DFT results

- a Σ5(210) grain boundary in Mo with S for its tight atom: PET-MAD (a learned potential, grain ang: 16, relaxed ang: 11) mean segregation energy ΔE_seg per point defect -2.03 eV, grain boundary energy per unit area 0.48 J/m^2, excess free volume 0.873 Å
- (10-13) GB in Ru with C substituting for Ru at the site of large Voronoi volume: HSE06 (VASP, on a learned potential's structure, mesh ang: 24) mean segregation energy ΔE_seg per point defect 1.28 eV, grain boundary energy per unit area 1.88 J/m^2
- Σ13(510) tungsten grain boundary in a 2-fold simulation cell, decorated with sulfur interstitially in void 3 and substitutionally at the compressed site: r2SCAN (VASP, on a learned potential's structure, cutoff ev: 450, mesh ang: 32, semicore: True) mean segregation energy ΔE_seg per point defect -1.89 eV, grain boundary energy per unit area 1.29 J/m^2
- Σ17(530) Cu GB with O_i at site 1: r2SCAN (VASP, on a learned potential's structure, mesh ang: 48) mean segregation energy ΔE_seg per point defect -1.23 eV
- (10-12) GB in Ru with interstitial C at site 3 and S substituting for Ru at the compressed site: r2SCAN mean segregation energy ΔE_seg per point defect -0.98 eV, grain boundary energy per unit area -0.82 J/m^2, excess free volume 0.988 Å, specific GB resistivity γ 0.761 fΩ m²
- Σ3(111) twin boundary in Mo with O occupying interstitial position 2: r2SCAN mean segregation energy ΔE_seg per point defect -2.49 eV, grain boundary energy per unit area -0.25 J/m^2, excess free volume 0.465 Å
- a (11-22) grain boundary in Ru with O in hole 3: r2SCAN (our DFT code, on a learned potential's structure, coarse mesh) mean segregation energy ΔE_seg per point defect -0.17 eV
- O-doped Co Σ27(115) grain boundary (interstitial site 1): r2SCAN (our DFT code, mesh ang: 45) mean segregation energy ΔE_seg per point defect -1.03 eV, grain boundary energy per unit area 0.19 J/m^2
- Σ13(134) Mo grain boundary with C at interstitial site 3, C substituted at the loose site and a vacancy at the tight site: PET-MAD (a learned potential) mean segregation energy ΔE_seg per point defect -1.60 eV, grain boundary energy per unit area 0.37 J/m^2, excess free volume 0.406 Å
- Ru (10-12) GB (2× cell) with C_i (site 3) + B_Ru (loose site): r2SCAN mean segregation energy ΔE_seg per point defect -0.42 eV, grain boundary energy per unit area 0.61 J/m^2, excess free volume 0.571 Å
- model 2 of the (10-15) boundary between Ru grains with the most tightly packed atom removed: r2SCAN (VASP, on a learned potential's structure, cutoff ev: 450, mesh ang: 32, semicore: True) mean segregation energy ΔE_seg per point defect -1.52 eV, grain boundary energy per unit area 2.537 J/m^2
- a Σ3(112) grain boundary in Cu with S in hole 1 and S for its tight atom: r2SCAN (VASP, on a learned potential's structure, cutoff ev: 450, mesh ang: 32) mean segregation energy ΔE_seg per point defect -0.37 eV
- Mo Σ17(530) GB (form 2, loose-site vacancy + tight-site vacancy): PET-MAD (a learned potential, grain ang: 15, relaxed ang: 10) mean segregation energy ΔE_seg per point defect -1.51 eV, grain boundary energy per unit area 3.19 J/m^2, excess free volume 0.556 Å
- Σ7(123) rhodium grain boundary with hydrogen segregated to interstitial site 1 and sulfur to interstitial site 3, and with hydrogen replacing the host atom at the large-volume site and phosphorus the one at the small-volume site: r2SCAN+rVV10 (VASP, on a learned potential's structure, coarse mesh) mean segregation energy ΔE_seg per point defect -0.91 eV
- Σ11(113) iridium grain boundary containing an interstitial oxygen impurity at site 3: LDA (VASP, on a learned potential's structure, mesh ang: 32) mean segregation energy ΔE_seg per point defect -1.07 eV
- Ir Σ11(332) GB with Cl substituted at both its most open and its most compressed site: r2SCAN (VASP, on a learned potential's structure, coarse mesh, spin orbit: True) mean segregation energy ΔE_seg per point defect -2.60 eV
- Σ7(123) grain boundary in Rh with O at interstitial site 2: HSE06 (our DFT code, on a learned potential's structure, mesh ang: 24) mean segregation energy ΔE_seg per point defect -0.48 eV
- Σ11(113) rhodium grain boundary containing an interstitial sulfur impurity at site 1: LDA (VASP, on a learned potential's structure, mesh ang: 32) mean segregation energy ΔE_seg per point defect -0.56 eV
- Cu Σ5(310) grain boundary co-doped with one S atom in void 1 and one O atom in place of Cu at the roomy site: r2SCAN (our DFT code, on a learned potential's structure, mesh ang: 32) mean segregation energy ΔE_seg per point defect -1.02 eV, grain boundary energy per unit area -0.65 J/m^2
- Σ11(113) grain boundary in Rh with substitutional P at the loose site: LDA (VASP, on a learned potential's structure, grain ang: 15, mesh ang: 48, relaxed ang: 9) mean segregation energy ΔE_seg per point defect -0.76 eV
- a Σ3 twist (110) grain boundary in Cu with C for its roomy atom and S for its tight atom: r2SCAN (VASP, on a learned potential's structure, cutoff ev: 450, mesh ang: 32) mean segregation energy ΔE_seg per point defect -0.62 eV
- Σ19(331) Rh grain boundary with S at interstitial site 1 and N at the loose substitutional site: HSE06 (our DFT code, on a learned potential's structure, coarse mesh) mean segregation energy ΔE_seg per point defect -0.85 eV
- Σ27(552) grain boundary in W (structure 2) with F substituted at the loose site and H at the tight site: HSE06 (our DFT code, on a learned potential's structure, mesh ang: 12) mean segregation energy ΔE_seg per point defect -0.91 eV
- Σ = 19 (331) grain boundary in Rh with N inserted into cavity 1: r2SCAN (our DFT code, on a learned potential's structure, mesh ang: 32) mean segregation energy ΔE_seg per point defect -0.94 eV, grain boundary energy per unit area 0.32 J/m^2
- P-doped Ru (10-12) GB (interstitial site 2): r2SCAN mean segregation energy ΔE_seg per point defect -1.13 eV, excess free volume 0.683 Å
- Ru (20-21) GB with S_i (site 1) + N_Ru (loose site): r2SCAN (our DFT code, on a learned potential's structure, mesh ang: 32) mean segregation energy ΔE_seg per point defect -0.96 eV, grain boundary energy per unit area -0.25 J/m^2
- Σ = 11 (113) grain boundary in copper modeled in a 3-fold cell with an interstitial carbon impurity at site 1: r2SCAN (VASP, on a learned potential's structure, cutoff ev: 450, mesh ang: 48) mean segregation energy ΔE_seg per point defect -0.79 eV
- a (10-14) grain boundary in Ru, second form, with S in hole 3: r2SCAN mean segregation energy ΔE_seg per point defect -2.83 eV, grain boundary energy per unit area 0.28 J/m^2, excess free volume 0.568 Å, specific GB resistivity γ 0.603 fΩ m²
- Σ27(115) grain boundary in Co with substitutional Si at the tight site: r2SCAN (our DFT code, mesh ang: 32) mean segregation energy ΔE_seg per point defect -0.3 eV, grain boundary energy per unit area 0.91 J/m^2
- Σ17(410) copper grain boundary with the atom at its large-volume site removed: r2SCAN mean segregation energy ΔE_seg per point defect 0.0693 eV, grain boundary energy per unit area 1.737 J/m^2, excess free volume 0.810 Å, specific GB resistivity γ 0.266 fΩ m²
- (31-40) GB in Ru with S and O interstitials at sites 1 and 3 respectively: r2SCAN mean segregation energy ΔE_seg per point defect -1.94 eV, grain boundary energy per unit area 0.453 J/m^2, excess free volume 0.728 Å, specific GB resistivity γ 1.072 fΩ m²
- Σ = 5 (210) boundary in iridium containing sulfur in interstitial void 1: r2SCAN (our DFT code, on a learned potential's structure, mesh ang: 32) mean segregation energy ΔE_seg per point defect -1.79 eV, grain boundary energy per unit area -0.0700 J/m^2